Computed values

At the r²SCAN level, Cu3CS4 [I-42m] (+0.5% uniaxial strain along [001]) shows a cell parameter a of 5.016 Å, a c-axis lattice parameter of 9.764 Å, a ρ$_{calc}$ of 4.473 g/cm3, an average nearest-neighbor distance of 2.013 Å, a d$_{min}$(S–first shell) of 1.861 Å and a maximum first-shell S–neighbour separation r$_{max}$ of 1.861 Å.
According to PET-OMat-S (machine-learned potential), In2Ga3AsSb4 [R3m] (remark: without LO-TO splitting) has a highest-frequency Γ mode without LO–TO splitting of 231 cm-1.